With ωB97X-D3(BJ), we obtain for the bimolecular gas-phase insertion step SiHCl + TiCl4 → Ti(SiHCl2)Cl3 a Hirshfeld charge of the titanium atom in the product of 0.35 e and a Hirshfeld charge of the silicon atom in the product of 0.22 e.